First-principles data

Task: estimate the GGA-PBEsol result for MnCrCo2Ge2 (space group C2/m).
Answer: DOS within ~0.4 eV of EF 0.846 states/eV per atom, spin polarization near the Fermi level 2.48 %, largest atomic spin magnetic moment 2.500 Bohr magnetons and mixing enthalpy with respect to P63/mmc MnCoGe and P63/mmc CrCoGe -3.237 meV/atom

Task: estimate the optPBE-vdW result for a Ni-for-Al substitution in AlAu (space group #140) (substituted fraction x = 1/16).
Answer: DOS within ~0.4 eV of EF 0.325 states/eV per atom